The B_{Si}–Mn_{i} center in Si (charge +1, spin 5/2, about C3v symmetry, nucleus: Si with 4 Si at 2.35 to 2.36 Å, 4.64 Å from the atom with the most spin, mean of 3 alike) was studied in PBEsol on HSE06 geometries (remark: the isotropic part lacks core polarization), where its isotropic ²⁹Si hyperfine coupling a equals -2.38 MHz and its axial ²⁹Si hyperfine coupling b (A∥ = a + 2b) equals -0.34 MHz. Within ωB97M-V/SMD//B3LYP-D4, the first transition state in the aqueous oxidation of the Ga-As bond of Ga(OH)2(H2O)-AsH2 (a cluster model of GaAs) by H2O2 (3 further explicit waters, etchant at 1 mol/L, multistep oxidation; at this point: As-O forms, O-O breaks and 2 H transfers) (remark: probably too high, as this functional overestimates saddles with a long O-O bond) is found to have a Ga-As Wiberg bond order (bond to the leaving group) of 0.87, an intrinsic atomic orbital charge on the central Ga of 1.12 e and an intrinsic atomic orbital charge on the leaving As of 0.05 e.